cubic In2Hf6S in Fm-3m by r²SCAN => cell length a 9.178 Å, mass density 11.45 g/cm3, mean nearest-neighbour distance 2.644 Å, minimum interatomic distance 2.471 Å
tetragonal ordered Hf0.25Zr0.25Ti0.5N in P4/mmm, substitutional molybdenum on the titanium site (Mo_Ti), 1 out of 8 by PBEsol => DOS within ~0.4 eV of EF 0.443 states/eV per atom